DFT results

1. As–As bonded As dangling bond with two further Ga back-bonds, close to the Al<sub>2</sub>O<sub>3</sub>-on-As-terminated GaAs(001) interface, 1.2 Å into the GaAs from interface 1, the upper As-terminated (001) face of GaAs against Al2O3, total charge 0, reaction: among the atoms of As• + HCl, a step that breaks Cl-H and forms As-H: r2SCAN+rVV10 (remark: one path at one site in one model; not checked against measurements) energy of the initial state relative to the neutral passivated site alone and a free H atom -1.35 eV, energy of the final state relative to the neutral passivated site alone and a free H atom -3.08 eV